Relaxed structures from a DFT study of the In vacancy at the In core of the Lomer edge dislocation in InP (F-43m)

They can include metastable forms and reference structures, such as a clean host or a free molecule. Learned potentials proposed many of the starting structures, and made any amorphous part.

The defect in the dipole's cell (In279P280, charge +1), relaxed in r2SCAN:
559
Lattice="20.6708 -20.9767 -2.0937 20.6722 20.9767 2.0832 0 0 16.707" pbc="T T T"
P 15.178 -11.02 -0.072
In 9.006 -6.825 -0.088
In 13.038 -6.825 -0.089
P 11.022 -5.276 -0.074
In 20.698 -18.764 0.001
P 22.861 -17.269 0.004
P 18.724 -17.208 -0.005
In 21.244 -12.773 0
In 25.391 -12.816 0.014
In 17.157 -12.594 -0.033
In 13.126 -12.441 -0.03
P 27.549 -11.357 0.011
P 23.338 -11.271 0.004
P 19.263 -11.195 -0.006
P 11.022 -11.08 -0.035
In 17.182 -6.832 0.007
In 21.188 -6.742 0.001
In 25.348 -6.74 0.004
In 29.579 -6.657 0.005
In 33.808 -6.658 0.004
P 6.937 -5.428 0.024
P 15.106 -5.427 0.022
P 19.11 -5.223 0
P 23.225 -5.228 0.001
P 27.409 -5.181 0.001
P 35.978 -5.182 -0.001
P 31.693 -5.068 0.001
In 5.729 -0.859 0.022
In 16.314 -0.859 0.019
In 1.571 -0.773 0.009
In 20.473 -0.773 0.004
In 24.682 -0.741 -0.002
In 28.966 -0.654 -0.007
In 34.421 -0.654 -0.008
In 38.705 -0.741 -0.006
In 9.664 -1.21 0.145
In 12.379 -1.209 0.146
In 15.173 -9.645 2.037
P 8.968 -8.246 2.004
P 13.075 -8.246 2.003
P 27.537 9.956 2.013
P 20.224 -20.206 2.092
In 23.119 -15.792 2.094
In 18.985 -15.726 2.075
P 21.106 -14.252 2.088
P 25.286 -14.333 2.103
P 17.099 -14.053 2.053
In 19.287 -9.757 2.088
In 23.358 -9.768 2.093
In 27.545 -9.806 2.098
In 11.022 -9.68 2.054
P 17.261 -8.254 2.088
P 25.447 -8.263 2.093
P 21.307 -8.224 2.088
P 29.62 -8.215 2.094
In 7.052 -4.016 2.117
In 14.991 -4.016 2.115
In 18.905 -3.768 2.095
In 23.017 -3.744 2.092
In 27.262 -3.668 2.089
In 36.125 -3.668 2.087
In 31.694 -3.516 2.087
P 5.247 -2.281 2.107
P 16.796 -2.281 2.104
P 20.885 -2.221 2.095
P 25.046 -2.211 2.088
P 38.34 -2.211 2.084
P 29.364 -2.121 2.084
P 34.023 -2.121 2.082
In 8.512 1.993 2.128
In 13.532 1.993 2.126
In 4.211 2.169 2.104
In 17.834 2.17 2.099
In 22.017 2.212 2.089
In 26.105 2.246 2.081
In 37.283 2.247 2.077
In 29.919 2.751 2.071
In 33.471 2.752 2.071
P 11.022 3.195 2.119
P 6.464 3.591 2.111
P 15.58 3.592 2.11
P 19.855 3.708 2.093
P 23.992 3.768 2.082
P 27.813 4.066 2.07
P 35.576 4.068 2.069
P 31.694 4.465 2.067
In 8.942 8.001 2.113
In 13.103 8.001 2.112
In 17.325 8.16 2.105
In 21.472 8.204 2.089
In 25.559 8.381 2.053
In 29.589 8.536 2.054
P 11.022 9.596 2.107
P 15.167 9.619 2.103
P 19.378 9.705 2.095
P 23.454 9.781 2.081
In 25.534 14.144 2.093
In 17.368 14.236 2.095
In 21.528 14.234 2.09
P 19.491 15.748 2.091
P 23.605 15.754 2.088
In 11.022 -4.04 2.167
P 9.04 -2.548 2.211
P 13.003 -2.547 2.212
In 17.189 -12.63 4.15
In 13.131 -12.445 4.147
P 11.022 -11.091 4.133
P 15.214 -11.069 4.123
In 8.952 -6.908 4.143
In 13.091 -6.907 4.142
In 31.694 5.828 4.149
P 25.618 6.923 4.138
P 29.59 7.142 4.141
P 33.797 7.143 4.14
In 27.543 11.332 4.122
In 20.693 -18.754 4.179
P 22.858 -17.262 4.186
P 18.72 -17.194 4.17
In 21.258 -12.779 4.179
In 25.398 -12.82 4.191
P 27.553 -11.359 4.188
P 23.348 -11.274 4.183
P 19.278 -11.205 4.174
In 17.197 -6.839 4.18
In 21.205 -6.748 4.179
In 25.358 -6.743 4.181
In 29.582 -6.658 4.181
In 33.804 -6.659 4.181
P 11.021 -5.525 4.193
P 6.926 -5.442 4.191
P 15.117 -5.442 4.19
P 19.13 -5.233 4.18
P 23.239 -5.231 4.18
P 27.415 -5.182 4.178
P 35.971 -5.182 4.176
P 31.693 -5.067 4.177
In 1.56 -0.766 4.189
In 5.718 -0.85 4.199
In 16.325 -0.85 4.196
In 20.484 -0.766 4.184
In 24.689 -0.739 4.176
In 28.968 -0.652 4.172
In 34.419 -0.652 4.17
In 38.698 -0.739 4.173
P 7.926 0.621 4.228
P 14.117 0.621 4.226
P 3.749 0.733 4.195
P 18.294 0.733 4.191
P 22.49 0.77 4.18
P 26.701 0.826 4.171
P 36.686 0.827 4.168
P 30.578 1.372 4.162
P 32.812 1.374 4.161
In 11.022 4.788 4.214
In 6.66 5.076 4.212
In 15.384 5.076 4.211
In 19.597 5.185 4.183
In 23.731 5.25 4.163
In 27.701 5.508 4.154
In 35.688 5.51 4.152
P 8.921 6.427 4.203
P 13.124 6.427 4.202
P 17.43 6.643 4.194
P 21.61 6.724 4.176
In 11.022 11.161 4.194
In 15.171 11.171 4.19
In 19.358 11.208 4.184
In 23.429 11.219 4.174
P 17.269 12.713 4.184
P 25.455 12.722 4.174
P 13.096 12.762 4.187
P 21.409 12.752 4.177
In 19.699 17.232 4.181
In 23.81 17.208 4.183
P 21.831 18.755 4.183
In 9.65 -1.205 4.301
In 12.392 -1.204 4.301
In 11.022 -9.704 6.231
In 15.218 -9.7 6.237
P 8.923 -8.336 6.212
P 13.12 -8.336 6.211
In 29.919 2.76 6.246
In 33.47 2.761 6.246
P 27.812 4.074 6.244
P 35.577 4.075 6.242
P 31.694 4.476 6.24
In 25.528 8.346 6.235
In 29.585 8.531 6.231
P 27.502 9.908 6.208
P 20.229 -20.206 6.267
In 23.12 -15.788 6.277
In 18.989 -15.728 6.262
P 25.286 -14.328 6.286
P 21.108 -14.249 6.272
P 17.104 -14.056 6.251
In 19.299 -9.762 6.265
In 23.365 -9.769 6.271
In 27.548 -9.805 6.275
P 17.273 -8.263 6.263
P 25.451 -8.263 6.27
P 21.316 -8.226 6.268
P 29.621 -8.213 6.271
In 11.021 -4.127 6.304
In 7.053 -4.032 6.283
In 14.989 -4.031 6.281
In 18.905 -3.769 6.268
In 23.019 -3.744 6.268
In 27.263 -3.668 6.266
In 36.124 -3.668 6.264
In 31.694 -3.515 6.264
P 5.252 -2.29 6.278
P 16.791 -2.29 6.275
P 20.886 -2.223 6.27
P 25.048 -2.21 6.265
P 38.339 -2.21 6.262
P 29.364 -2.12 6.261
P 34.023 -2.12 6.26
In 8.515 1.972 6.338
In 13.529 1.972 6.337
In 4.208 2.175 6.287
In 17.837 2.175 6.283
In 22.023 2.222 6.266
In 26.105 2.252 6.257
In 37.283 2.253 6.254
P 11.022 3.187 6.308
P 6.47 3.582 6.313
P 15.574 3.582 6.311
P 19.857 3.714 6.276
P 23.996 3.782 6.257
In 8.944 7.998 6.29
In 13.101 7.998 6.289
In 17.318 8.156 6.282
In 21.458 8.197 6.267
P 11.022 9.595 6.284
P 15.162 9.617 6.28
P 19.368 9.702 6.273
P 23.438 9.771 6.26
In 25.518 14.138 6.265
In 17.358 14.233 6.272
In 21.51 14.228 6.268
P 19.477 15.746 6.269
P 23.585 15.744 6.268
P 9.063 -2.594 6.362
P 12.98 -2.594 6.362
In 13.137 -12.458 8.329
P 11.022 -11.122 8.306
P 15.211 -11.07 8.349
In 8.953 -6.954 8.307
In 13.089 -6.954 8.306
In 17.186 -6.839 8.348
In 38.7 -0.737 8.349
In 28.968 -0.649 8.348
In 34.419 -0.649 8.347
P 26.699 0.828 8.348
P 36.688 0.829 8.344
P 30.578 1.376 8.335
P 32.812 1.378 8.335
In 23.727 5.248 8.349
In 27.696 5.506 8.333
In 35.692 5.508 8.331
In 31.694 5.83 8.328
P 25.612 6.919 8.337
P 29.586 7.138 8.319
P 33.801 7.138 8.318
In 27.497 11.276 8.322
P 25.442 12.713 8.349
In 20.698 -18.759 8.357
P 22.864 -17.268 8.364
P 18.725 -17.2 8.351
In 21.252 -12.772 8.361
In 25.392 -12.808 8.368
In 17.187 -12.628 8.35
P 27.551 -11.353 8.367
P 23.341 -11.266 8.364
P 19.272 -11.197 8.36
In 21.199 -6.747 8.355
In 25.354 -6.742 8.358
In 29.581 -6.657 8.358
In 33.806 -6.657 8.357
P 11.021 -5.572 8.372
P 6.94 -5.456 8.362
P 15.103 -5.456 8.36
P 19.122 -5.234 8.354
P 23.234 -5.231 8.357
P 27.413 -5.181 8.355
P 35.974 -5.182 8.353
P 31.693 -5.067 8.354
In 5.726 -0.858 8.364
In 16.317 -0.858 8.361
In 1.564 -0.769 8.363
In 20.48 -0.769 8.358
In 24.687 -0.738 8.353
P 7.973 0.537 8.427
P 14.071 0.537 8.426
P 3.757 0.725 8.373
P 18.286 0.725 8.369
P 22.486 0.77 8.355
In 11.022 4.791 8.39
In 6.66 5.083 8.396
In 15.384 5.083 8.394
In 19.596 5.188 8.366
P 8.922 6.431 8.383
P 13.123 6.431 8.382
P 17.43 6.648 8.377
P 21.608 6.726 8.36
In 11.022 11.163 8.369
In 15.168 11.172 8.367
In 19.351 11.207 8.361
In 23.417 11.214 8.351
P 17.264 12.713 8.361
P 21.4 12.75 8.356
P 13.095 12.763 8.364
In 19.696 17.232 8.357
In 23.81 17.208 8.356
P 21.83 18.754 8.358
In 9.659 -1.345 8.511
In 12.383 -1.344 8.511
P 20.235 -20.211 10.445
In 18.991 -15.733 10.443
P 21.106 -14.251 10.447
P 17.105 -14.065 10.439
In 11.021 -9.72 10.383
In 15.178 -9.66 10.445
In 19.274 -9.747 10.448
P 8.969 -8.292 10.432
P 13.073 -8.291 10.431
P 25.439 -8.259 10.45
P 17.244 -8.244 10.447
P 29.617 -8.211 10.449
In 18.884 -3.772 10.441
In 23.005 -3.744 10.444
In 27.256 -3.668 10.442
In 36.13 -3.668 10.441
In 31.693 -3.516 10.441
P 20.867 -2.227 10.447
P 25.038 -2.213 10.442
P 38.349 -2.213 10.438
P 29.361 -2.122 10.437
P 34.026 -2.121 10.436
In 22.017 2.217 10.445
In 26.105 2.252 10.436
In 37.283 2.252 10.433
In 29.919 2.759 10.423
In 33.471 2.76 10.423
P 23.991 3.775 10.439
P 27.811 4.074 10.425
P 35.578 4.075 10.423
P 31.694 4.474 10.417
In 21.463 8.204 10.449
In 25.529 8.348 10.436
In 29.578 8.518 10.414
P 23.444 9.778 10.446
P 27.504 9.906 10.434
In 25.529 14.137 10.434
In 17.361 14.235 10.449
In 21.517 14.229 10.444
P 19.482 15.746 10.446
P 23.593 15.742 10.442
In 23.12 -15.787 10.45
P 25.282 -14.323 10.455
In 23.348 -9.759 10.452
In 27.541 -9.8 10.454
P 21.293 -8.217 10.45
In 7.041 -4.055 10.463
In 15.002 -4.055 10.461
P 5.274 -2.29 10.454
P 16.769 -2.29 10.451
In 8.525 1.958 10.5
In 13.519 1.959 10.498
In 4.215 2.17 10.461
In 17.829 2.17 10.457
P 11.022 3.185 10.483
P 6.481 3.571 10.484
P 15.563 3.571 10.482
P 19.851 3.709 10.453
In 8.944 8.007 10.465
In 13.101 8.007 10.464
In 17.323 8.168 10.459
P 11.022 9.602 10.461
P 15.165 9.623 10.458
P 19.374 9.71 10.454
In 11.022 -4.457 10.646
P 9.148 -2.777 10.609
P 12.896 -2.776 10.609
In 9.402 -6.693 12.373
In 12.64 -6.691 12.372
In 20.699 -18.761 12.533
P 22.862 -17.266 12.537
P 18.725 -17.205 12.529
In 21.249 -12.773 12.535
In 25.391 -12.81 12.543
In 17.18 -12.625 12.529
In 13.116 -12.448 12.512
P 27.549 -11.354 12.542
P 23.338 -11.268 12.537
P 19.267 -11.2 12.531
P 11.021 -11.08 12.508
P 15.199 -11.071 12.523
In 17.053 -6.832 12.534
In 21.13 -6.733 12.536
In 25.326 -6.737 12.537
In 29.573 -6.656 12.537
In 33.814 -6.656 12.536
P 7.144 -5.488 12.534
P 14.899 -5.488 12.532
P 19.017 -5.236 12.534
P 23.187 -5.233 12.534
P 27.395 -5.183 12.532
P 35.991 -5.184 12.53
P 31.693 -5.069 12.53
In 5.73 -0.856 12.542
In 16.313 -0.856 12.539
In 1.572 -0.77 12.539
In 20.472 -0.77 12.535
In 24.681 -0.739 12.529
In 28.966 -0.652 12.524
In 34.421 -0.651 12.523
In 38.705 -0.739 12.525
P 3.763 0.723 12.55
P 18.28 0.723 12.546
P 22.48 0.765 12.533
P 26.696 0.824 12.524
P 36.691 0.825 12.521
P 30.578 1.372 12.511
P 32.812 1.374 12.511
In 19.596 5.189 12.539
In 23.725 5.243 12.53
In 27.7 5.505 12.516
In 35.688 5.507 12.515
In 31.694 5.823 12.508
P 17.433 6.653 12.546
P 21.609 6.725 12.535
P 25.611 6.91 12.524
P 29.591 7.136 12.508
P 33.797 7.136 12.507
In 11.022 11.167 12.548
In 15.175 11.177 12.545
In 19.367 11.217 12.542
In 23.442 11.228 12.535
In 27.537 11.316 12.53
P 17.276 12.717 12.54
P 25.471 12.732 12.532
P 13.098 12.765 12.542
P 21.422 12.759 12.539
In 19.71 17.232 12.534
In 23.831 17.205 12.529
P 21.848 18.749 12.536
In 9.666 -1.33 12.646
In 12.377 -1.329 12.647
P 7.976 0.531 12.595
P 14.068 0.532 12.594
In 11.022 4.802 12.558
In 6.658 5.094 12.555
In 15.387 5.094 12.553
P 8.921 6.437 12.554
P 13.124 6.437 12.553
In 15.111 -9.577 14.548
P 9.036 -8.147 14.475
P 13.007 -8.147 14.473
P 20.234 -20.214 14.618
In 23.118 -15.788 14.626
In 18.99 -15.734 14.618
P 21.105 -14.252 14.621
P 25.281 -14.325 14.629
P 17.102 -14.068 14.611
In 23.343 -9.762 14.624
In 27.538 -9.802 14.629
In 11.022 -9.67 14.599
In 19.261 -9.748 14.614
P 25.435 -8.261 14.624
P 17.231 -8.24 14.618
P 21.285 -8.219 14.619
P 29.616 -8.214 14.626
In 7.18 -4.072 14.62
In 14.863 -4.072 14.618
In 18.813 -3.766 14.62
In 22.976 -3.742 14.621
In 27.246 -3.668 14.618
In 36.141 -3.668 14.616
In 31.694 -3.518 14.617
P 5.389 -2.312 14.628
P 16.654 -2.311 14.625
P 20.818 -2.237 14.62
P 25.019 -2.217 14.616
P 38.368 -2.217 14.613
P 29.355 -2.125 14.612
P 34.031 -2.124 14.611
In 8.52 1.999 14.649
In 13.524 1.999 14.648
In 4.214 2.175 14.635
In 17.83 2.175 14.631
In 22.016 2.215 14.621
In 26.104 2.248 14.613
In 37.284 2.248 14.609
In 29.919 2.753 14.601
In 33.47 2.754 14.601
P 11.022 3.202 14.649
P 6.47 3.592 14.64
P 15.574 3.592 14.639
P 19.853 3.711 14.626
P 23.991 3.771 14.617
P 27.812 4.066 14.602
P 35.577 4.068 14.601
P 31.694 4.468 14.596
In 8.943 8.007 14.641
In 13.102 8.007 14.64
In 17.325 8.166 14.633
In 21.467 8.203 14.623
In 25.536 8.35 14.614
In 29.599 8.528 14.596
P 11.022 9.601 14.637
P 15.167 9.622 14.633
P 19.378 9.708 14.627
P 23.449 9.776 14.618
P 27.516 9.905 14.608
In 25.662 14.145 14.619
In 17.39 14.239 14.628
In 21.585 14.243 14.624
P 19.529 15.744 14.624
P 23.698 15.74 14.622
P 11.022 -4.168 14.705
P 9.321 -2.764 14.805
P 12.723 -2.763 14.806
In 27.605 11.399 16.633
P 7.939 0.598 16.729
P 14.105 0.599 16.728
P 3.761 0.722 16.716
P 18.282 0.722 16.712
P 22.48 0.762 16.706
P 26.697 0.821 16.7
P 36.69 0.822 16.696
P 30.578 1.369 16.69
P 32.812 1.371 16.689
In 11.022 4.801 16.74
In 6.657 5.091 16.732
In 15.388 5.091 16.73
In 19.597 5.188 16.715
In 23.726 5.242 16.705
In 27.703 5.502 16.689
In 35.686 5.504 16.688
In 31.694 5.818 16.687
P 8.92 6.435 16.73
P 13.125 6.435 16.729
P 17.435 6.652 16.72
P 21.611 6.724 16.709
P 25.614 6.908 16.696
P 29.593 7.132 16.682
P 33.795 7.133 16.681
In 11.022 11.164 16.724
In 15.177 11.174 16.721
In 19.373 11.214 16.714
In 23.455 11.228 16.7
P 17.281 12.715 16.715
P 25.485 12.737 16.704
P 13.1 12.763 16.718
P 21.431 12.757 16.707
In 19.739 17.234 16.71
In 23.902 17.211 16.708
P 21.897 18.74 16.708
